Computed values

Crystal & Case & Functional & Remark & Isotropic ¹H HFCC [MHz] & Smallest-magnitude principal value of the ¹H hyperfine tensor [MHz] & A$_{mid}$(¹H) (hyperfine principal value of intermediate magnitude) [MHz] & ¹H HFCC (largest-magnitude principal component) [MHz] \\
\hline
InGaZnO$_{4}$ in the amorphous state & H atom (neighbours Zn at 1.80 Å (which has 4 O); nearest O at 2.31 and 2.42 Å) with the most spin in its sphere at interstitial H (charge 0; as H on metal; nearest metals Zn at 1.8 Å, Ga at 2.5 Å, Ga at 2.6 Å, Ga at 2.8 Å and Zn at 2.9 Å) & r2SCAN meta-GGA & a learned potential made the glass; the structure isn't a minimum in HSE06; this form is never the stable one in HSE06 & 1071 & 1069 & 1071 & 1074 \\